DFT results

compound  symmetry  case  method  remark  result
AlKSeTe  Cc  -  HSE06 hybrid DFT  -  calculated E_g 3.39 eV
Li2HfF6 (lithium hexafluorohafnate)  P-31m  -  PET-OMAD-S (machine-learned potential)  -  compression modulus 60 GPa
Ge2O6Sn  P-31m  -  rigid-ion Morse (force field)  -  compression modulus 238 GPa
ordered PbS0.25Se0.5Te0.25  R-3m  ordered R3m structure with 40% unlike-atom pairs  DFT-LDA  -  calculated E_g 0.34 eV
O9Pb3SnTiZr  Cm  under biaxial strain of -0.5% in the (010) plane  HSE06 hybrid DFT  -  calculated E_g (direct) 4.045 eV
C6H4ClAs3  P-1  -  HSE06+D3(BJ)  -  calculated E_g (direct) 1.507 eV
ZnTa2O6 (zinc tantalate)  P42/mnm  under biaxial strain of +1.5% in the (100) plane  HSE06+BSE  -  R at 589 nm 16.95 %; 589 nm refractive index 2.400
YZrNO2  I212121  -  SevenNet-0 (machine-learned potential)  -  average volume per atom 13.7 Å^3/atom
Ir2Mo3V4  P-3m1  external pressure of 8 GPa  GGA-PBEsol  -  average DOS within approximately ±0.2 eV of the Fermi level 0.947 states/eV per atom
Fe4Ni2Pt3  C2/m  -  BEEF-vdW  -  average DOS within approximately ±0.2 eV of the Fermi level 0.725 states/eV per atom; spin polarisation of the electronic states near the Fermi level -54.48 %; maximum atom-resolved spin moment 2.824 μ_B
CrO6RhTl  P312  -  rSCAN  doubtful: the run may have ended in a false, metastable or unconverged electronic or spin state  average DOS within approximately ±0.2 eV of the Fermi level 0.608 states/eV per atom; maximum atom-resolved spin moment 0.277 μ_B
ordered Zr0.5Ti1.5Ge  Fmm2  -  MS-PBEl  -  calculated E_g 0.00 eV